- tetragonal SrCuSF (P4/nmm), (100) surface, film thickness 17.5 Å: GGA-PBEsol surface energy σ 0.7 J/m^2
- Ag2GaAl6 (C2/m), (100) surface, 16.9 Å film: r2SCAN-L (remark: doubtful: it includes the strain energy of another functional's geometry) surface energy σ 0.9 J/m^2
- scheelite-type SmVO4, (001) surface, film thickness 11.3 Å: GGA-PBEsol surface energy σ 0.7 J/m^2
- TaMo (P4mm), (110) surface, 6.8 Å film: r2SCAN+SOC (remark: doubtful: it includes the strain energy of another functional's geometry) surface energy σ 3.0 J/m^2
- tetragonal BeCd3Te4 (I-42m), (100) surface, film thickness 6.3 Å: r²SCAN surface energy σ 0.7 J/m^2
- rhombohedral CdInPS (R3m), (11-20) surface, film thickness 6.2 Å: GGA-PBEsol surface energy σ 0.6 J/m^2
- tetragonal Y2ScCu3 (P4/mmm), (110) surface, film thickness 9.5 Å: r2SCAN+D3(BJ)-ATM surface energy σ 1.4 J/m^2
- cristobalite-type GeO2 (P4_12_12), (001) surface, film thickness 7.2 Å: GGA-PBEsol surface energy σ 1.5 J/m^2
- orthorhombic Zr2Al3 (Fdd2), (100) surface, film thickness 11.9 Å: HSE (remark: doubtful: it includes the strain energy of another functional's geometry) surface energy σ 1.9 J/m^2
- tetragonal In3GaP4 (I-42m), (100) surface, film thickness 8.7 Å: r2SCAN+D3(BJ)-ATM surface energy σ 1.2 J/m^2
- rhombohedral Ti2Au2C (R-3m), (11-20) surface, film thickness 10.6 Å: HSE (remark: doubtful: it includes the strain energy of another functional's geometry) surface energy σ 2.0 J/m^2
- orthorhombic FeIrCo4 (Pmmm), (110) surface, film thickness 6.2 Å: GGA-PBEsol (remark: not the ground state) surface energy σ 2.5 J/m^2
- BaNiGe (Pnma), (010) surface, 4.2 Å film: SevenNet-0 (machine-learned potential) surface energy σ 0.8 J/m^2
- orthorhombic TaNb2W2Si10 (Fmmm), (001) surface, film thickness 11.4 Å: r²SCAN surface energy σ 2.5 J/m^2
- hexagonal Ca2Pd6Ge3 (P-62m), (10-10) surface, film thickness 18.9 Å: PET-OMAD-S (machine-learned potential) surface energy σ 1.0 J/m^2
- CsAu2F7 (C2/c), (001) surface, 12.6 Å film: PET-MAD-S 1.6 (machine-learned potential) surface energy σ 0.1 J/m^2
- monoclinic CoCu7 (P2_1/m), (010) surface, film thickness 3.7 Å: HSE (remark: doubtful: it includes the strain energy of another functional's geometry) surface energy σ 1.5 J/m^2
- rhombohedral Pt2AuSn4 (R-3m), (10-11) surface, film thickness 11.3 Å: r²SCAN surface energy σ 0.7 J/m^2
- tetragonal PbSnSe2 (P4/nmm), (100) surface, film thickness 6.5 Å: HSE (remark: doubtful: it includes the strain energy of another functional's geometry) surface energy σ 0.4 J/m^2
- tetragonal Ti2RhSi2 (P4/mbm), (100) surface, film thickness 12.2 Å: optB86b-vdW (remark: doubtful: it includes the strain energy of another functional's geometry) surface energy σ 2.5 J/m^2
- orthorhombic TaPt (Pmma), (100) surface, film thickness 11.5 Å: r2SCAN+rVV10 surface energy σ 2.8 J/m^2
- hexagonal LaRhGa (P-62m), (10-10) surface, film thickness 18.4 Å: MS-PBEl (remark: doubtful: it includes the strain energy of another functional's geometry) surface energy σ 1.1 J/m^2
- ScSeS (C2/m), (001) surface, 20.2 Å film: PET-MAD-S 1.6 (machine-learned potential) surface energy σ 0.4 J/m^2
- rhombohedral Y4Zn3Sn (R-3m), (10-10) surface, film thickness 5.8 Å: GGA-PBEsol surface energy σ 1.3 J/m^2
- CaMnRhP2 (I-4m2), (100) surface, 7.9 Å film: GGA-PBEsol (remark: doubtful) surface energy σ 1.7 J/m^2
- rhombohedral Sc4Au3In (R-3m), (11-20) surface, film thickness 4.8 Å: SOGGA (remark: doubtful: it includes the strain energy of another functional's geometry) surface energy σ 1.3 J/m^2
- tetragonal Sr2AlO4 (I4/mmm), (001) surface, film thickness 12.4 Å: r²SCAN surface energy σ 0.7 J/m^2
- tetragonal Au2Cu (I4/mmm), (001) surface, film thickness 21.9 Å: AM05 (remark: doubtful: it includes the strain energy of another functional's geometry) surface energy σ 1.1 J/m^2
- monoclinic Ru2Co3 (C2/m), (100) surface, film thickness 7.2 Å: r²SCAN surface energy σ 2.7 J/m^2
- monoclinic Pd8Au3 (C2/m), (100) surface, film thickness 8.5 Å: r²SCAN surface energy σ 1.7 J/m^2
- cubic TiV2Mo (F-43m), (110) surface, film thickness 4.3 Å: LDA (remark: doubtful: it includes the strain energy of another functional's geometry) surface energy σ 2.6 J/m^2
- tetragonal SrCaTi2O6 (I-42m), (100) surface, film thickness 10.8 Å: LDA (remark: doubtful: it includes the strain energy of another functional's geometry) surface energy σ 1.2 J/m^2